Sn occupying one In site near the interface between (001)-oriented bixbyite In2O3 and an amorphous Al2O3 overlayer, located in bixbyite-type In2O3 at a distance of 3.7 Å from interface 1 | DFT-HSE06 (remark: one site in one model; shallow levels aren't counted) | energetically favoured charge state throughout the energy gap of In2O3 in the bixbyite structure 1 e